DFT results

Task: estimate the HSE06 result for Pb_{Al} in elpasolite-type Rb2NaAlF6 (1 in 4) (remark: doubtful: it includes the strain energy of another functional's geometry).
Answer: energy of substitution 8.10 eV

Q: What does HSE06 give for Zr_{Ti} in inverse spinel Co2TiO4 [Imma] (1 in 4) (remark: not the ground state; doubtful: it includes the strain energy of another functional's geometry)?
A: The energy of substitution is -0.52 eV.

Task: estimate the PET-OMat-S (machine-learned potential) result for Ni substituting for Fe in TaFePt2 [P4/mmm] (1 in 8).
Answer: energy of substitution -0.11 eV

Q: What does HSE06 give for Cu_{Mg} in MgSc2SnO6 [R3] (1 in 4) (remark: doubtful: it includes the strain energy of another functional's geometry)?
A: The energy of substitution is 4.88 eV.

Q: What does HSE06 give for Sn_{C} in Ge6Si3C [I-4m2] (1 in 5)?
A: The energy of substitution is -3.19 eV.

Task: estimate the PBEsol result for Ti substituting for In in CuInTe2 [I-42d] (1 in 10).
Answer: energy of substitution 0.16 eV

Q: What does OFR2 give for Sb_{Pt} in fluorite-type PtIn2 (1 in 8) (remark: doubtful: it includes the strain energy of another functional's geometry)?
A: The energy of substitution is 1.50 eV.

Task: estimate the LDA result for La_{Ba} in Ba2BiI [R-3m] (1 in 14) (remark: doubtful: it includes the strain energy of another functional's geometry).
Answer: energy of substitution 0.44 eV

Q: What does PBEsol give for Pd_{Cu} in CoNi2Cu [P4/mmm] (1 in 8)?
A: The energy of substitution is 0.08 eV.

Task: estimate the r²SCAN+SOC result for Cu_{Au} in Ti4AuC2As [P-6m2] (1 in 4).
Answer: energy of substitution 1.11 eV

Q: What does BEEF-vdW give for Bi_{Sb} in Mg3Pd4Sb [R-3m] (1 in 4) (remark: doubtful: it includes the strain energy of another functional's geometry)?
A: The energy of substitution is 0.66 eV.

Q: What does N12 give for Sn_{Al} in CuAlSTe [I212121] (1 in 8) (remark: doubtful: it includes the strain energy of another functional's geometry)?
A: The energy of substitution is 1.53 eV.

Q: What does LDA give for Au substituting for Si (site 3 of 3) in Mg9Si5 [P63/m] (1 in 10) (remark: doubtful: it includes the strain energy of another functional's geometry)?
A: The energy of substitution is -0.75 eV.

Task: estimate the HSE06 result for Nb substituting for Hf (next to 4 C and 1 N) in Hf8C4N3 [C2/m] (1 in 16) (remark: doubtful: it includes the strain energy of another functional's geometry).
Answer: energy of substitution 0.59 eV

Task: estimate the r²SCAN+rVV10 result for Ag_{Pt} in PtCoO2 delafossite (1 in 7).
Answer: energy of substitution 0.82 eV

Q: What does PBEsol give for Ag_{Cu} in Cu2SnTe3 [Cm] (1 in 10)?
A: The energy of substitution is 0.09 eV.

Task: estimate the PET-MAD-S 1.6 (machine-learned potential) result for Sn substituting for Mg in chalcopyrite MgSiP2 [I-42d] (1 in 10).
Answer: energy of substitution 2.54 eV

Q: What does SevenNet-l3i5 (machine-learned potential) give for Cu-site vanadium in chalcopyrite CuAlS2 (1 in 10)?
A: The energy of substitution is 0.78 eV.

Task: estimate the HSE06 result for Cu_{Ir} in RuIrNi2Al4 [R-3m] (1 in 4).
Answer: energy of substitution 1.56 eV

Task: estimate the HSE06 result for Br_{O} in Ag3NO3Se [R3c] (1 in 12) (remark: doubtful: it includes the strain energy of another functional's geometry).
Answer: energy of substitution 1.67 eV

Task: estimate the r²SCAN+D3(BJ) result for Se_{O} in Ba2ZrSnO6 [Fm-3m] (1 in 24).
Answer: energy of substitution 5.62 eV

Q: What does r2SCAN give for Ge_{Ga} (site 6 of 7) in Ga7P6As [R3m] (1 in 21)?
A: The energy of substitution is 1.96 eV.

Q: What does r2SCAN give for Al_{Zn} in Ti3Zn2O [P4132] (1 in 8)?
A: The energy of substitution is -0.56 eV.

Q: What does r2SCAN give for Se substituting for S (site 6 of 8) in HfSn2PtS8 [P3m1] (1 in 24) (remark: doubtful: it includes the strain energy of another functional's geometry)?
A: The energy of substitution is 0.19 eV.

Q: What does PET-MAD-S 1.6 (machine-learned potential) give for Pb_{Al} in Zr5AlC2 [P-6m2] (1 in 4)?
A: The energy of substitution is -0.27 eV.

Q: What does HSE06 give for Se_{N} in TaMoN [P4/nmm] (1 in 8)?
A: The energy of substitution is 5.34 eV.

Task: estimate the r2SCAN result for Zn_{Pt} (site 2 of 4) in Zr2NbPt9 [P4/mmm] (1 in 18).
Answer: energy of substitution 1.76 eV

Q: What does AM05 give for Ta substituting for Co in CoPt3 [Pm-3m] (1 in 8) (remark: doubtful: it includes the strain energy of another functional's geometry)?
A: The energy of substitution is -2.61 eV.

Q: What does r2SCAN give for Cd_{Al} in La4AlSn3 [Pmm2] (1 in 4)?
A: The energy of substitution is 0.26 eV.

Task: estimate the PET-OMat-S (machine-learned potential) result for Cd_{Mn} in CsMnTe2 [P-1] (1 in 8).
Answer: energy of substitution 0.03 eV

Q: What does HSE06 give for Pt_{Si} in Mn5Si3-type Y5Si3 (1 in 12)?
A: The energy of substitution is -0.24 eV.

Task: estimate the r2SCAN result for K substituting for La (9-fold site) in La2Pt2Ge3 [P21/m] (1 in 8).
Answer: energy of substitution 2.51 eV